## a single Ru adatom on W(110) with Co in a quarter of its top layer
r2SCAN+rVV10 results
remark: this method missed its lab check on metal adatoms; the program warned about an electronic state; the added element's arrangement is assumed
adsorption energy relative to the free atom (negative = bound): -6.668 eV

## Mo/Ir(111) (single adatom)
r2SCAN+rVV10 results
remark: this method missed its lab check on metal adatoms
adsorption energy relative to the free atom (negative = bound): -4.831 eV

## a single Ir adatom on Rh(111) under 1.5% of biaxial tension
r2SCAN+rVV10 results
remark: this method missed its lab check on metal adatoms; functionals disagree on its spin; the slab's magnetism may be an artefact
adsorption energy relative to the free atom (negative = bound): -5.272 eV

## isolated Cu adatom on H-terminated Si(100)-(2×1) (one H per dimer atom)
rev-vdW-DF2 results
remark: the same calculation in r2SCAN+rVV10 missed its lab check on metal adatoms; the adatom is metastable, as it's lower once it enters or rearranges the surface
adsorption energy relative to the free atom (negative = bound): -1.771 eV

## single Si atom adsorbed on TiN(111) with a monolayer of NH in the positions the next N layer would occupy
RPBE results
remark: not checked against measurements; an idealized termination
adsorption energy relative to the free atom (negative = bound): -3.909 eV

## a single Mo adatom on Cu(111) with Bi in a quarter of its top layer
r2SCAN+rVV10 results
remark: this method missed its lab check on metal adatoms; the adatom is metastable, as it's lower once it enters or rearranges the surface; functionals disagree on its spin; the added element's arrangement is assumed
adsorption energy relative to the free atom (negative = bound): -2.540 eV

## single Ru atom adsorbed on Mo(110) at a biaxial strain of −1.5%
r2SCAN+rVV10 results
remark: this method missed its lab check on metal adatoms
adsorption energy relative to the free atom (negative = bound): -6.196 eV

## single Ru adatom on monolayer MoS2 under 3% of biaxial tension
rev-vdW-DF2 results
remark: the same calculation in r2SCAN+rVV10 missed its lab check on metal adatoms
adsorption energy relative to the free atom (negative = bound): -3.339 eV

## lone Cu adatom on the Ti-alloyed Ru(0001) surface, with Ti in 25% of top-layer sites
RPBE results
remark: the same calculation in r2SCAN+rVV10 missed its lab check on metal adatoms; the added element's arrangement is assumed
adsorption energy relative to the free atom (negative = bound): -3.000 eV

## individual ruthenium adatom on the surface of monolayer 1T-HfS2
r2SCAN+rVV10 results
remark: this method missed its lab check on metal adatoms
adsorption energy relative to the free atom (negative = bound): -4.534 eV

## a single Cu adatom on Ta(110) with Mg in a quarter of its top layer
RPBE results
remark: the same calculation in r2SCAN+rVV10 missed its lab check on metal adatoms; the added element's arrangement is assumed
adsorption energy relative to the free atom (negative = bound): -3.259 eV

## a single O adatom on Pd(111)
GGA-PBEsol results
remark: not checked against measurements
adsorption energy relative to the free atom (negative = bound): -5.032 eV